{"compound": "Pb₂ZnO₂I₂", "space_group": "C2/m, No. 12", "method": "r²SCAN+rVV10", "hole effective mass at 10 degrees from the direction perpendicular to the bc plane [m₀]": 0.53, "hole effective mass along b [m₀]": 1.9, "hole effective mass mh* at 10° from [001] [m₀]": 3.1}
{"compound": "CaSiTeO₆", "space_group": "P3̄1c, No. 163", "method": "DFT-r2SCAN", "DOS effective mass md* of the conduction band [m₀]": 0.63, "effective density of states for electrons at T = 300 K [per cm³]": 1.3e+19, "splitting between the lowest and second-lowest conduction bands [eV]": 0.29, "hole effective mass mh* [m₀]": 6.7, "mdh* [m₀]": 14, "VB effective density of states at 300 K [per cm³]": 1.3e+21}
{"compound": "LiBrF₄", "space_group": "I4̄, No. 82", "method": "DFT-r2SCAN", "shortest Li–F bond length [Å]": 1.87, "shortest Br–F bond length [Å]": 1.91}
{"compound": "CaSc3Cu8", "space_group": "P3m1", "method": "DFT-r2SCAN", "principal component of the electric field gradient at the calcium site [×10²¹ V/m²]": 0.01}